Computed values

With mBJ, we obtain for rock salt sodium fluoride a computed maximum gap around the Fermi energy of 11.13 eV and a computed E_LUMO − E_HOMO of 11.13 eV. When it is measured, the band gap is 12.0 eV (NaCl structure, approximate value).

Calculations on Zn_{Mg} (site 1 of 4) in LiMg₇ (P6̄m2) (1 in 28) with DFT (PBEsol) yield a ΔE_sub of 0.0 eV.

With r2SCAN meta-GGA, we obtain for O₁₀TiV₂W (Pmn2₁) a ΔH_f of -2.5 eV atom⁻¹.

With PBE+D3, we obtain for a 2D slab of ordered SnS₀.₅Se₁.₅ (Pm) (1 layer) a cleavage energy E_cl of 0.3 J m-2.